Compound  Symmetry  Functional  Cell volume per atom [A^3/atom]
MnCoNiAu6 intermetallic  Cm  SevenNet-0 (machine-learned potential)  16.4